Simulation summary

Calculations on the (100) face of ordered Mg0.2Cd0.8O (I-4, #82) (15.7 Å film) with mTASK yield an electron affinity χ of 4.48 eV. Calculations on a S substitutional on N (SN) in C1 N1 Sc3 Sn1 (P-3m1, #164) (1 in 6) with LDA (remark: doubtful: it includes the strain energy of another functional's geometry) yield a substitutional energy of 0.96 eV. With r2SCAN, we obtain for a Sr substitutional on K (SrK) in ordered K0.5Na0.5NbO3 (Pm, #6) (1 in 4) (remark: doubtful) a substitutional energy of -2.30 eV. Calculations on a neutral missing Ti atom (VTi) (site 1 of 2) in C2 Ge1 In1 Ti4 (P-6m2, #187) (32-atom cell) with HSE06 (remark: doubtful: the average over energy may be far from the value at the Fermi level itself, and can even change the other way) yield an electronic DOS in a window of about ±0.4 eV centered on the Fermi energy of 0.293 states/eV per atom. With r2SCAN, we obtain for a neutral Ca antisite on the Cd site (CaCd) in Ca1 Cd1 Pd1 (Pnma, #62) (24-atom cell) an electronic DOS in a window of about ±0.4 eV centered on the Fermi energy of 0.412 states/eV per atom. Calculations on an Ir substitutional on Pt (Ir_Pt) (site 3 of 3) in Pd1 Pt5 V4 (P4/mmm, #123) (10% Ir) with SCAN yield an electronic DOS in a window of about ±0.4 eV centered on the Fermi energy of 0.732 states/eV per atom. Calculations on a Pb substitutional on Si (Pb_Si) in A15 trivanadium silicide (Pm-3n, #223) (12.5% Pb) with r2SCAN+SOC yield an electronic DOS in a window of about ±0.4 eV centered on the Fermi energy of 1.070 states/eV per atom. With LDA, we obtain for a Ru substitutional on Pd (RuPd) in palladium diselenide (Pbca, #61) (1 in 8) (remark: doubtful: it includes the strain energy of another functional's geometry) a substitutional energy of -0.18 eV. With LDA, we obtain for the (100) face of N3 W1 Y1 (Ama2, #40) (3.7 Å film) an electron affinity χ of 3.06 eV. With mBEEF, we obtain for GeSi5C2 (P3m1) an electronic DOS in a window of about ±0.2 eV centered on the Fermi energy of 0.158 states/eV per atom. With r2SCAN, we obtain for Ga substituting for Si (6-fold site) in Hf2Ni12Si7 (P-3) (1 in 14) a substitutional energy of 0.21 eV. With PBEsol, we obtain for Ag1 Hf6 Sb2 (P-62m, #189) a bulk modulus of 131 GPa. Calculations on a P substitutional on N (PN) in B1 N2 Zr4 (P2_1/m, #11) (1 in 8) with r2SCAN yield a cell parameter a of 3.362 angstrom, a lattice parameter b of 11.34 angstrom, a unit-cell parameter c of 5.678 angstrom, an average distance from the dopant site to its 6 nearest neighbors of 2.477 angstrom and a relative change in volume per atom of 3.621 %. Calculations on a Sb substitutional on Se (SbSe) in Cu2 Ge1 Pd1 Se4 (I-42m, #121) (1 in 16) with r2SCAN+SOC yield an electronic DOS in a window of about ±0.4 eV centered on the Fermi energy of 0.508 states/eV per atom. With HSE06, we obtain for the (001) surface of LaBi2Sb2 (Cmcm) (4.7 Å film) a calculated bandgap energy of 0.00 eV. With HSE06, we obtain for a Mo substitutional on Zr (MoZr) (13-fold site) in Co2 Si4 Zr3 (C2/m, #12) (1 in 9) a substitutional energy of 1.69 eV.